First-principles data

[r2SCAN] amorphous InGaZnO₄ with a low mass density of 5.24 g cm⁻³, O atom (bonded to 1 Ga and 3 Zn; 3.45 Å from the defect) at an O vacancy (charge +2; the missing O was bonded to 1 Ga and 2 Zn; nearest metals Zn at 1.9 Å, Zn at 2.0 Å, Ga at 2.2 Å, Zn at 3.3 Å and Ga at 3.5 Å) (remark: such values missed their lab check; a learned potential made the glass): NQCC C_Q for ¹⁷O = 1.78 MHz, asymmetry parameter of the nuclear quadrupole interaction = 0.59